PBEsol predicts that BaHgAsH in P4/nmm has an elastic constant C33 of 37.99 GPa, an elastic constant C44 of 20.79 GPa, a Poisson's ratio (Voigt–Reuss–Hill average) of 0.305, a speed of sound (longitudinal, polycrystalline) of 2.874 km/s, a transverse wave speed cT in a polycrystalline solid of 1.524 km/s and a Debye temperature (elastic) of 182.0 K.
LDA gives Zr2Ge in P4/nmm an elastic constant C33 of 292.7 GPa, an elastic constant C44 of 72.02 GPa and a Poisson's ratio (Voigt–Reuss–Hill average) of 0.288.
PBEsol predicts that Si5C2Ge3 in R3m has an elastic constant C33 of 260.3 GPa, an elastic constant C44 of 54.44 GPa, a Poisson's ratio (Voigt–Reuss–Hill average) of 0.276, a calculated Vickers hardness (empirical relation) of 7.512 GPa, a speed of sound (longitudinal, polycrystalline) of 6.438 km/s and a transverse wave speed cT in a polycrystalline solid of 3.579 km/s.
HSE06 predicts that Mg2CoZn3 in R-3m has an elastic constant C33 of 187.4 GPa, an elastic constant C44 of 58.10 GPa, a Poisson's ratio (Voigt–Reuss–Hill average) of 0.245, a speed of sound (longitudinal, polycrystalline) of 5.368 km/s, a transverse wave speed cT in a polycrystalline solid of 3.119 km/s and a Debye temperature (elastic) of 416.0 K.